Calculated properties

According to GGA-PBE, FeRu in C2/m (remark: doubtful: it includes the strain energy of another functional's geometry) has an energy of mixing from Ru and Fe in the P63/mmc structure of 49.42 meV/atom.